Calculated properties

1. ThAl3 (space group P6_3/mmc): r²SCAN net magnetic moment 0.00 μB/atom
2. KCu4S4 (space group P-3m1): r²SCAN volume 17.9 Å³/atom
3. Ba3Hf2O7 (space group I4/mmm): HSE06 least vertical distance from the electrons' band to the next, near its edge, in HSE06, up to 5 eV 0.04 eV
4. Ga24Al7SbN32 (space group P1): evGW0 theoretical band gap 1.91 eV